DFT results

Ag7O8(O2) [R-3m] by r²SCAN → energy of formation -0.10 eV/atom
K8GdBi [P4/nmm] by r²SCAN → volume 65.9 Å³/atom